{"formula": "Fe6CoPt", "sg": "P4/mmm, #123", "case": "(001)-plane biaxial strain: +3%", "xc": "DFT-PBEsol", "perpendicular strain ε_⊥ along the (001) normal [%]": -3.675}